DFT results

crystal; symmetry; theory; result
C3H3F3NNaO3S; Pnma, no. 62; r2SCAN+rVV10; mean phonon frequency (F) 367 cm-1
PdSnS; Pca21, no. 29; r2SCAN; "mean phonon frequency 184 cm-1; Debye temperature of the mean phonon frequency 352 K; widest phonon gap 33 cm-1; zero point energy 34.1 meV/atom; isochoric specific heat at 298 K 0.270 J/(g K)"
SrPdIn2; Cmcm; r2SCAN; "mean phonon frequency (Sr) 103 cm-1; mean phonon frequency (Pd) 106 cm-1; mean phonon frequency (In) 99 cm-1"
Rb2LiVCl6; C2/m; r2SCAN+U; "mean phonon frequency (Rb) 57 cm-1; mean phonon frequency (Li) 236 cm-1; mean phonon frequency (V) 233 cm-1; mean phonon frequency (Cl) 153 cm-1"